Formula	Space group	System	Method	Remark	Magnetic moment [μB per atom]
FeCo₂Ni	P4/mmm, No. 123	-	PBEsol+SOC	-	1.60
MnPd	P4/mmm, No. 123	+2% isotropic strain within the (001) plane	EV93	not the ground state	2.23